Simulation summary

HSE06 + spin-orbit coupling run on Ge/Zn0.125Mg0.875S on Ge(110) finished: Ev(Ge) - Ev(Zn0.125Mg0.875S) = 3.076 eV, calculated energy gap of Ge = 0.716 eV, calculated energy gap of Zn0.125Mg0.875S = 4.227 eV
a dielectric-dependent hybrid + spin-orbit coupling run on Ba0.5Sr0.5HfO3/BaSn0.75Ge0.25O3 heterojunction on a (001) Ba0.5Sr0.5HfO3 substrate finished: Ev(Ba0.5Sr0.5HfO3) - Ev(BaSn0.75Ge0.25O3) = -0.201 eV, calculated energy gap of Ba0.5Sr0.5HfO3 = 6.000 eV, calculated energy gap of BaSn0.75Ge0.25O3 = 2.258 eV
a dielectric-dependent hybrid + spin-orbit coupling run on β-(Al0.75In0.25)2O3/β-Ga2O3 heterojunction on a (010) β-Al0.5In0.25Ga1.25O3 substrate (remark: this method failed a lab check: barrier for holes) finished: Ev(β-(Al0.75In0.25)2O3) - Ev(β-Ga2O3) = -0.233 eV
a dielectric-dependent hybrid + spin-orbit coupling run on β-AlIn0.5Ga0.5O3/β-(Al0.25Ga0.75)2O3 heterojunction on a (−201) β-Ga2O3 substrate (remark: this method failed a lab check: barrier for holes) finished: Ev(β-AlIn0.5Ga0.5O3) - Ev(β-(Al0.25Ga0.75)2O3) = 0.237 eV
HSE06 + spin-orbit coupling run on MgZnO (Mg content 25%)/zinc oxide heterojunction on a (10−10) GaN substrate (remark: this method failed a lab check: barrier for holes) finished: Ev(Mg0.25Zn0.75O) - Ev(ZnO) = -0.237 eV
HSE06 + spin-orbit coupling run on Al0.5625Ga0.4375As/Ge on Ge(110) finished: Ev(Al0.5625Ga0.4375As) - Ev(Ge) = -0.950 eV, calculated energy gap of Al0.5625Ga0.4375As = 1.941 eV, calculated energy gap of Ge = 0.716 eV
HSE06 + spin-orbit coupling run on AlAsSb (Sb content 18.75%)/Cd0.1875Mg0.8125S0.9375Te0.0625 heterojunction on a (110) Ge substrate finished: Ev(AlAs0.8125Sb0.1875) - Ev(Cd0.1875Mg0.8125S0.9375Te0.0625) = 1.776 eV, calculated energy gap of AlAs0.8125Sb0.1875 = 1.399 eV, calculated energy gap of Cd0.1875Mg0.8125S0.9375Te0.0625 = 3.190 eV
a dielectric-dependent hybrid + spin-orbit coupling run on K0.5Na0.5NbO3/SrHf0.5Ge0.5O3 heterojunction on a (001) KTa0.25Sb0.75O3 substrate finished: Ev(K0.5Na0.5NbO3) - Ev(SrHf0.5Ge0.5O3) = 0.385 eV, calculated energy gap of K0.5Na0.5NbO3 = 3.000 eV, calculated energy gap of SrHf0.5Ge0.5O3 = 7.042 eV
a dielectric-dependent hybrid + spin-orbit coupling run on β-(Al0.75Ga0.25)2O3/β-(Al0.375Ga0.625)2O3 heterojunction on a (001) β-(Al0.75Ga0.25)2O3 substrate (remark: this method failed a lab check: barrier for holes) finished: Ev(β-(Al0.75Ga0.25)2O3) - Ev(β-(Al0.375Ga0.625)2O3) = -0.189 eV
a dielectric-dependent hybrid + spin-orbit coupling run on BaZr0.25Hf0.75O3/lead zirconate heterojunction on a (001) PbZrO3 substrate finished: Ev(BaZr0.25Hf0.75O3) - Ev(PbZrO3) = -1.019 eV, calculated energy gap of BaZr0.25Hf0.75O3 = 5.565 eV, calculated energy gap of PbZrO3 = 3.495 eV
a dielectric-dependent hybrid + spin-orbit coupling run on LaGa0.5Sc0.5O3/AgTa0.5Nb0.5O3 heterojunction on a (001) LaGa0.5Sc0.5O3 substrate finished: Ev(LaGa0.5Sc0.5O3) - Ev(AgTa0.5Nb0.5O3) = -0.702 eV, calculated energy gap of LaGa0.5Sc0.5O3 = 6.556 eV, calculated energy gap of AgTa0.5Nb0.5O3 = 2.722 eV
a dielectric-dependent hybrid + spin-orbit coupling run on β-Al1.25In0.25Ga0.5O3/β-AlIn0.25Ga0.75O3 heterojunction on a (−201) β-AlIn0.25Ga0.75O3 substrate (remark: this method failed a lab check: barrier for holes) finished: Ev(β-Al1.25In0.25Ga0.5O3) - Ev(β-AlIn0.25Ga0.75O3) = -0.080 eV
HSE06 + spin-orbit coupling run on AlAs0.75Sb0.25/Ge on ZnSe0.9375Te0.0625(110) finished: Ev(AlAs0.75Sb0.25) - Ev(Ge) = -0.780 eV, calculated energy gap of AlAs0.75Sb0.25 = 1.343 eV, calculated energy gap of Ge = 0.641 eV
a dielectric-dependent hybrid + spin-orbit coupling run on BiAl0.25Sc0.75O3/silver niobate heterojunction on a (001) SrTiO3 substrate finished: Ev(BiAl0.25Sc0.75O3) - Ev(AgNbO3) = 0.002 eV, calculated energy gap of BiAl0.25Sc0.75O3 = 3.411 eV, calculated energy gap of AgNbO3 = 2.178 eV
a dielectric-dependent hybrid + spin-orbit coupling run on CaTiO3/BiAl0.5Ga0.5O3 on SrTiO3(001) finished: Ev(CaTiO3) - Ev(BiAl0.5Ga0.5O3) = -0.767 eV, calculated energy gap of CaTiO3 = 3.834 eV, calculated energy gap of BiAl0.5Ga0.5O3 = 2.833 eV
a dielectric-dependent hybrid + spin-orbit coupling run on LaGa0.75In0.25O3/K0.5Ag0.5NbO3 on LaGa0.75In0.25O3(001) finished: Ev(LaGa0.75In0.25O3) - Ev(K0.5Ag0.5NbO3) = -0.439 eV, calculated energy gap of LaGa0.75In0.25O3 = 5.526 eV, calculated energy gap of K0.5Ag0.5NbO3 = 2.718 eV
a dielectric-dependent hybrid + spin-orbit coupling run on KTa0.5Nb0.5O3/strontium hafnate heterojunction on a (001) SrHfO3 substrate finished: Ev(KTa0.5Nb0.5O3) - Ev(SrHfO3) = 0.607 eV, calculated energy gap of KTa0.5Nb0.5O3 = 3.102 eV, calculated energy gap of SrHfO3 = 6.437 eV
a dielectric-dependent hybrid + spin-orbit coupling run on KNbO3/Sr0.5Ca0.5SnO3 on BaGeO3(001) finished: Ev(KNbO3) - Ev(Sr0.5Ca0.5SnO3) = 0.629 eV, calculated energy gap of KNbO3 = 2.968 eV, calculated energy gap of Sr0.5Ca0.5SnO3 = 4.958 eV
a dielectric-dependent hybrid + spin-orbit coupling run on β-Al1.25In0.25Ga0.5O3/β-Al0.75Ga1.25O3 on β-Al1.25In0.25Ga0.5O3(−201) (remark: this method failed a lab check: barrier for holes) finished: Ev(β-Al1.25In0.25Ga0.5O3) - Ev(β-Al0.75Ga1.25O3) = 0.033 eV
HSE06 + spin-orbit coupling run on germanium/Al0.625Ga0.375P0.75Sb0.25 heterojunction on a (110) Ge substrate finished: Ev(Ge) - Ev(Al0.625Ga0.375P0.75Sb0.25) = 0.800 eV, calculated energy gap of Ge = 0.716 eV, calculated energy gap of Al0.625Ga0.375P0.75Sb0.25 = 1.579 eV
a dielectric-dependent hybrid + spin-orbit coupling run on SrZr0.75Ti0.25O3/PbHfO3 on SrZr0.75Ti0.25O3(001) finished: Ev(SrZr0.75Ti0.25O3) - Ev(PbHfO3) = -1.088 eV, calculated energy gap of SrZr0.75Ti0.25O3 = 4.709 eV, calculated energy gap of PbHfO3 = 3.499 eV
a dielectric-dependent hybrid + spin-orbit coupling run on Y0.5Bi0.5AlO3/BiAlO3 heterojunction on a (001) BiAlO3 substrate finished: Ev(Y0.5Bi0.5AlO3) - Ev(BiAlO3) = -0.101 eV, calculated energy gap of Y0.5Bi0.5AlO3 = 4.252 eV, calculated energy gap of BiAlO3 = 2.973 eV
a dielectric-dependent hybrid + spin-orbit coupling run on LaAl0.25Sc0.75O3/SrZr0.5Hf0.5O3 heterojunction on a (001) SrZr0.5Hf0.5O3 substrate finished: Ev(LaAl0.25Sc0.75O3) - Ev(SrZr0.5Hf0.5O3) = 0.505 eV, calculated energy gap of LaAl0.25Sc0.75O3 = 6.169 eV, calculated energy gap of SrZr0.5Hf0.5O3 = 6.167 eV
a dielectric-dependent hybrid + spin-orbit coupling run on β-AlGaO3/β-(Al0.375Ga0.625)2O3 heterojunction on a (010) β-Al1.25Ga0.75O3 substrate (remark: this method failed a lab check: barrier for holes) finished: Ev(β-AlGaO3) - Ev(β-(Al0.375Ga0.625)2O3) = -0.025 eV
HSE06 + spin-orbit coupling run on CdSeTe (Te content 62.5%)/InGaSb (In content 50%) heterojunction on a (110) CdSe0.375Te0.625 substrate finished: Ev(CdSe0.375Te0.625) - Ev(In0.5Ga0.5Sb) = -0.930 eV, calculated energy gap of CdSe0.375Te0.625 = 1.142 eV, calculated energy gap of In0.5Ga0.5Sb = 0.118 eV
HSE06 + spin-orbit coupling run on indium phosphide/GaPSb (Sb content 62.5%) heterojunction on a (001) InP substrate finished: Ev(InP) - Ev(GaP0.375Sb0.625) = -0.812 eV, calculated energy gap of InP = 1.384 eV
a dielectric-dependent hybrid + spin-orbit coupling run on BaTiO3/KTa0.5Nb0.5O3 on BaTiO3(001) finished: Ev(BaTiO3) - Ev(KTa0.5Nb0.5O3) = 0.232 eV, calculated energy gap of BaTiO3 = 3.187 eV, calculated energy gap of KTa0.5Nb0.5O3 = 3.287 eV
a dielectric-dependent hybrid + spin-orbit coupling run on potassium tantalate/SrZr0.25Ge0.75O3 heterojunction on a (001) SrZr0.25Ge0.75O3 substrate finished: Ev(KTaO3) - Ev(SrZr0.25Ge0.75O3) = -0.175 eV, calculated energy gap of KTaO3 = 3.871 eV, calculated energy gap of SrZr0.25Ge0.75O3 = 4.784 eV
a dielectric-dependent hybrid + spin-orbit coupling run on KTaO3/LaSc0.75Lu0.25O3 on KTaO3(001) finished: Ev(KTaO3) - Ev(LaSc0.75Lu0.25O3) = -0.454 eV, calculated energy gap of KTaO3 = 3.775 eV, calculated energy gap of LaSc0.75Lu0.25O3 = 6.034 eV
a dielectric-dependent hybrid + spin-orbit coupling run on PbSn0.75Ti0.25O3/strontium hafnate heterojunction on a (001) Ba0.5Pb0.5SnO3 substrate finished: Ev(PbSn0.75Ti0.25O3) - Ev(SrHfO3) = 1.071 eV, calculated energy gap of PbSn0.75Ti0.25O3 = 3.370 eV, calculated energy gap of SrHfO3 = 6.434 eV
HSE06 + spin-orbit coupling run on ZnMgS (Zn content 25%)/germanium heterojunction on a (110) Ge substrate finished: Ev(Zn0.25Mg0.75S) - Ev(Ge) = -2.972 eV, calculated energy gap of Zn0.25Mg0.75S = 3.980 eV, calculated energy gap of Ge = 0.716 eV
HSE06 + spin-orbit coupling run on cadmium selenide/In0.0625Al0.9375As0.125Sb0.875 heterojunction on a (110) Zn0.75Mg0.25Te substrate finished: Ev(CdSe) - Ev(In0.0625Al0.9375As0.125Sb0.875) = -1.150 eV, calculated energy gap of CdSe = 1.323 eV, calculated energy gap of In0.0625Al0.9375As0.125Sb0.875 = 1.473 eV